When a (11-23) grain boundary in ruthenium containing a monovacancy at its compressed site is calculated with PET-MAD (a learned potential), the energy of segregation per defect is -1.81 eV, the grain boundary energy (GBE) is 1.88 J m⁻² and the grain boundary excess volume is 0.284 Å.
When the Mo Σ5(210) GB with two C interstitials (sites 1 and 2) is calculated with PET-MAD (a learned potential), the energy of segregation per defect is -2.15 eV, the grain boundary energy (GBE) is -1.16 J m⁻² and the grain boundary excess volume is 0.494 Å.
We ran r2SCAN on the Cu Σ5(310) grain boundary co-doped with one S atom in void 1 and one O atom in place of Cu at the roomy site and found that its energy of segregation per defect is -1.00 eV, its grain boundary energy (GBE) is -0.622 J m⁻², its grain boundary excess volume is 1.50 Å and its specific resistance is 1.723 fΩ m².
When the S-doped Cu Σ5(310) GB (interstitial site 2) is calculated with r2SCAN, the energy of segregation per defect is -0.97 eV, the grain boundary energy (GBE) is 0.199 J m⁻², the grain boundary excess volume is 1.04 Å and the specific resistance is 0.8918 fΩ m².
We ran r2SCAN on the Rh Σ5(210) GB with S and F interstitials at sites 1 and 2, respectively and found that its energy of segregation per defect is -1.98 eV, its grain boundary energy (GBE) is -2.45 J m⁻², its grain boundary excess volume is 1.72 Å and its specific resistance is 0.9065 fΩ m².
When the Cu Σ17(410) GB + one Cu vacancy (roomy site) is calculated with r2SCAN (our DFT code, on a learned potential's structure, mesh ang: 32), the energy of segregation per defect is 0.0839 eV and the grain boundary energy (GBE) is 1.77 J m⁻².
When the Ru(11-22) GB with C_i at site 1 is calculated with PET-MAD (a learned potential, grain ang: 18, relaxed ang: 13), the energy of segregation per defect is -1.00 eV and the grain boundary excess volume is 0.279 Å.
When the (110) twist grain boundary (Σ = 3) of Mo with S inserted interstitially in cavity 3 is calculated with PET-MAD (a learned potential), the energy of segregation per defect is -0.229 eV and the grain boundary excess volume is 0.542 Å.
When a Σ17(410) grain boundary in Mo, second form, with its tight atom taken out is calculated with PET-MAD (a learned potential), the energy of segregation per defect is -3.19 eV, the grain boundary energy (GBE) is 1.86 J m⁻² and the grain boundary excess volume is 0.196 Å.
When a Σ27(115) grain boundary in Cu with O atoms at interstitial sites 1 and 3 is calculated with PET-MAD (a learned potential), the energy of segregation per defect is -0.913 eV, the grain boundary energy (GBE) is -0.985 J m⁻² and the grain boundary excess volume is 0.754 Å.
We ran PET-MAD (a learned potential) on a Σ27(115) grain boundary in Rh with S in hole 1 and Cl for its roomy atom and found that its energy of segregation per defect is -1.64 eV, its grain boundary energy (GBE) is -1.53 J m⁻² and its grain boundary excess volume is 1.88 Å.
We ran r2SCAN (our DFT code, on a learned potential's structure, mesh ang: 32) on a Σ3(111) grain boundary in Mo with O in hole 1 and found that its energy of segregation per defect is -2.44 eV and its grain boundary energy (GBE) is -0.185 J m⁻².
We ran PET-MAD (a learned potential) on a Σ3(112) grain boundary in Mo with O at interstitial site 1 and substitutional S at the tight site, in a 2-fold supercell and found that its energy of segregation per defect is -1.17 eV, its grain boundary energy (GBE) is -0.955 J m⁻² and its grain boundary excess volume is 0.858 Å.
We ran PET-MAD (a learned potential) on a (11-24) grain boundary in ruthenium with oxygen occupying interstice 1 and replacing the host atoms at the spacious and compressed sites and found that its energy of segregation per defect is -0.993 eV, its grain boundary energy (GBE) is 0.219 J m⁻² and its grain boundary excess volume is 1.17 Å.
When a Σ9(221) grain boundary in Ir with P at interstitial site 2 is calculated with PET-MAD (a learned potential), the energy of segregation per defect is -1.16 eV, the grain boundary energy (GBE) is 0.331 J m⁻² and the grain boundary excess volume is 0.796 Å.
When the Σ11(113) Ir GB in a 2-fold simulation cell with solute Cl inserted into interstitial void 1 is calculated with PET-MAD (a learned potential), the energy of segregation per defect is -0.43 eV, the grain boundary energy (GBE) is 0.171 J m⁻² and the grain boundary excess volume is 1.16 Å.
We ran r2SCAN (VASP, on a learned potential's structure, grain ang: 15, mesh ang: 45) on a Σ3(112) grain boundary in W with substitutional Si at the tight site (2-fold supercell) and found that its energy of segregation per defect is -0.369 eV and its grain boundary energy (GBE) is 0.609 J m⁻².
We ran PET-MAD (a learned potential) on the Ru(31-40) GB with S_i at site 1 and found that its energy of segregation per defect is -1.45 eV, its grain boundary energy (GBE) is 0.996 J m⁻² and its grain boundary excess volume is 0.486 Å.
We ran r2SCAN (VASP, on a learned potential's structure, coarse mesh) on a (10-13) GB in Ru with C occupying interstitial site 1 and S substituting for Ru at the expanded site and found that its energy of segregation per defect is -1.12 eV and its grain boundary energy (GBE) is -0.717 J m⁻².
When a Σ5(310) grain boundary in Rh with B in hole 1 is calculated with r2SCAN (VASP, on a learned potential's structure, coarse mesh), the energy of segregation per defect is -1.16 eV and the grain boundary energy (GBE) is 0.636 J m⁻².
We ran PET-MAD (a learned potential) on a Σ7 (123) boundary in copper with silicon occupying interstitial position 1 and found that its energy of segregation per defect is -0.2 eV, its grain boundary energy (GBE) is 0.79 J m⁻² and its grain boundary excess volume is 0.802 Å.
When the S-doped Rh Σ5(210) GB (interstitial site 1) is calculated with PET-MAD (a learned potential), the energy of segregation per defect is -2.04 eV, the grain boundary energy (GBE) is -0.65 J m⁻² and the grain boundary excess volume is 0.829 Å.
When a (10-13) GB in Ru containing B interstitials at sites 1, 2 and 3 is calculated with PET-MAD (a learned potential), the energy of segregation per defect is -0.744 eV and the grain boundary excess volume is 0.741 Å.
When a Σ9(221) boundary in iridium with one hydrogen atom in each of interstices 1 and 3 is calculated with r2SCAN, the energy of segregation per defect is -0.572 eV and the grain boundary excess volume is 0.472 Å.
We ran r2SCAN (VASP, on a learned potential's structure, mesh ang: 32) on a Σ11(113) grain boundary in Rh with P for its tight atom, in a 2-fold cell and found that its energy of segregation per defect is -0.221 eV and its grain boundary energy (GBE) is 0.352 J m⁻².
We ran PET-MAD (a learned potential) on the C-doped Ir Σ5(310) GB (interstitial site 1) and found that its energy of segregation per defect is -1.60 eV, its grain boundary energy (GBE) is 0.447 J m⁻² and its grain boundary excess volume is 0.580 Å.
When a Σ7(123) grain boundary in Cu with C in hole 2 is calculated with LDA (VASP, on a learned potential's structure), the energy of segregation per defect is -0.932 eV and the grain boundary energy (GBE) is 0.398 J m⁻².
When a Σ9(114) grain boundary in W with B in hole 1, in a 2-fold cell is calculated with PET-MAD (a learned potential), the energy of segregation per defect is -3.52 eV, the grain boundary energy (GBE) is 1.09 J m⁻² and the grain boundary excess volume is 0.403 Å.
We ran PET-MAD (a learned potential) on a Σ5(210) grain boundary in iridium with sulfur replacing the host atom at the small-volume site and found that its energy of segregation per defect is -0.565 eV and its grain boundary excess volume is 1.62 Å.
When the B-doped Co Σ5(210) GB (interstitial site 1) is calculated with PET-OMATPES (a learned potential, grain ang: 18, relaxed ang: 12), the energy of segregation per defect is -2.44 eV, the grain boundary energy (GBE) is -1.34 J m⁻² and the grain boundary excess volume is 0.450 Å.